HSE06 hybrid DFT run on InGa2Al5N8 (space group Pmm2), neutral N vacancy (site 2 of 6), 32-atom cell, from the pure elements (remark: doubtful: it includes the strain energy of another functional's geometry) finished: formation energy = 4.65 eV